DFT results

[r²SCAN+rVV10] NiAs-type platinum monobismuthide (space group P6_3/mmc): total magnetic moment per atom = 0.0 μB per atom
[r²SCAN+rVV10] Li2MgB4C4 (space group C2/m): total magnetic moment per atom = 0.0 μB per atom
[r²SCAN+U+rVV10] Mn5O6(TeO3)2 (space group P-1): shear modulus G = 42 GPa, modulus of elasticity = 105 GPa
[RPBE] L10 PtZn (101) surface: adsorption energy of atomic hydrogen at the GGA-RPBE level = -0.26 eV
[r2SCAN meta-GGA] W7TcSi2 (space group P4/mmm): B_0 = 296 GPa
[r2SCAN meta-GGA] MgZnZrSiN4 (space group Pc): total magnetic moment per atom = 0.0 μB per atom
[r2SCAN meta-GGA] YRh2 (11-21) surface (space group P6_3/mmc): E_surf = 2.0 J/m2
[r²SCAN+U] trirutile-type nickel antimonate: formation energy from the elements = -1.6 eV atom⁻¹
[r²SCAN+U+rVV10] TlCu2VO5 (space group P4mm): shear modulus G = 25 GPa, modulus of elasticity = 64 GPa
[r2SCAN meta-GGA] MgTa4C5 (space group I4/m): total magnetic moment per atom = 0.0 μB per atom
[r²SCANh] CaCuP (space group P6_3/mmc): V/N = 18 A^3/atom
[HSE06 hybrid DFT] BeSi4O9 (space group C2): V/N = 12 A^3/atom
[r2SCAN meta-GGA] MnTa3O6 (space group Immm): energy relative to competing phases = 34 meV/atom, DOS(E_F) = 0.20 per eV per atom
[r2SCAN meta-GGA] NaHf4Nb6Sn4C8 (space group P2/m): total magnetic moment per atom = 0.0 μB per atom
[r²SCANh] Na2IrN (space group P3_121): calculated E_g^dir = 1.96 eV, calculated band gap including spin-orbit coupling = 1.62 eV, ρ = 6.70 g/cm³, energy relative to competing phases = 65 meV/atom
[PBEsol, at the excited state's structure] vaterite-type yttrium borate (space group C2/c): depth of the Ce³⁺ 5d level below the conduction band minimum = 0.96 eV
[r2SCAN meta-GGA] HfTi2TaNbC5 (space group Cm): energy relative to competing phases = 24 meV/atom, DOS(E_F) = 0.25 per eV per atom
[r2SCAN meta-GGA] Re5RuN2 (space group Pmm2), rich: N: surface energy γ of the lowest-energy face in its most stable termination at the nitrogen-rich limit = 1.03 J/m2, work function Φ for the most stable facet and termination at the N-rich limit = 6.34 eV
[r2SCAN meta-GGA] TcPt4 (space group I4/m): ρ = 19.45 g/cm³, cohesion energy = 5.91 eV atom⁻¹, DOS(E_F) = 0.811 per eV per atom
[DFT (PBEsol)] Eu2MoO6 (space group C2/c): Hubbard-I f-to-conduction-band excitation energy = 7.9 eV
[r²SCAN+rVV10] Cs3GdF6 (space group Ia-3): V/N = 26 A^3/atom
[r2SCAN meta-GGA] SrFeO4 (strontium ferrate(VI)) (space group I4_1/a): ρ = 4.18 g/cm³, energy relative to competing phases = 69 meV/atom, cohesion energy = 4.81 eV atom⁻¹
[r²SCAN+U] WO3 (tungsten trioxide) (space group P-42_1m), (001) slab, on: cation: H2O adsorption energy (ΔE_ads) at a cationic metal or metalloid center = -0.93 eV, NH3 adsorption energy (ΔE_ads) at a cationic metal or metalloid center = -1.28 eV, adsorption energy difference (H2O minus NH3) at a metal or metalloid cation site = 0.35 eV
[r2SCAN meta-GGA] Co14Ni (space group P4_2/mnm): max. atomic moment = 2.04 μ_B, net magnetization = 1.91 T, modulus of the electron spin polarization P(E_F) = 77 %, magnetic energy difference ΔE = E_other − E_FM (lowest-energy other order) = 126 meV per magnetic atom
[r2SCAN meta-GGA] YSc2Ge6SbTe12 (1-23) surface (space group P-1) (remark: perhaps lowered by a distortion): E_surf = 0.3 J/m2
[r2SCAN meta-GGA] Mn2GeO6 (space group Pbcn): B_0 = 247 GPa
[r2SCAN meta-GGA] ordered GaSe0.25S0.75 (space group R3m): formation energy from the elements = -0.8 eV atom⁻¹
[r2SCAN meta-GGA] Sc2AgGa (110) surface (space group Fm-3m): E_surf = 1.3 J/m2
[r²SCAN+rVV10] Rb2Zn2SbAs (space group Pmmn): formation energy from the elements = -0.5 eV atom⁻¹
[r²SCAN+rVV10] CsHf8Cu4Si8P4Se4Br (space group Cmmm): V/N = 18 A^3/atom
[r²SCAN+U+rVV10] Ti2Ge2F15 (space group P3): shear modulus G = 4 GPa, modulus of elasticity = 10 GPa
[r2SCAN meta-GGA] NiAl6TiO12 (space group R3): formation energy from the elements = -3.1 eV atom⁻¹